First-principles data

Task: estimate the AM05+U result for Zn substituting for V in Sr3V2O8 (space group R-3m) (1 in 4).
Answer: net spin moment of the cell 3.001 μB and largest spin moment on one atom 0.587 μB

Task: estimate the GGA-PBEsol result for neutral antisite Cu on the Ni sublattice in NiCu2 (space group P-3m1, #164) (periodic cell with 27 atoms) (remark: doubtful).
Answer: net spin moment of the cell 0.989 μB

Task: estimate the LAK result for a neutral O-site vacancy (next to 1 Ir and 5 Li) in Li3IrO4 (space group P-1, #2) (periodic cell with 32 atoms) (remark: doubtful).
Answer: net spin moment of the cell 0.332 μB and largest spin moment on one atom 1.187 μB

Task: estimate the GGA-PBEsol result for a Ti-on-Ba substitution in barium nickel trioxide (space group P63mc, #186) (1 out of 6).
Answer: net spin moment of the cell 1.998 μB and largest spin moment on one atom 0.437 μB